crystal & space group & theory & modulus of rigidity [GPa] & modulus of elasticity in tension [GPa] \\
\hline
NaZr₂CS₂ & No. 164 & r²SCAN & 69 & 169 \\
Cu₂ZnGeTeS₃ & No. 8 & r²SCAN+rVV10 & 33 & 87 \\
Ni₃Sb & No. 115 & r²SCAN & 33 & 85 \\
Ba8Bi2O11 & P21/c & r²SCAN & 23 & 61 \\
InPO4 & Pnma & r²SCAN & 55 & 141 \\
AgAu₂TaTe₄ & No. 111 & r²SCAN+rVV10 & 15 & 38 \\
Sr₃CrO₅ & No. 130 & r²SCAN+U & 41 & 99 \\
Sc5Zr7Ni8Cu4Sn12 & Pm & r²SCAN & 69 & 173 \\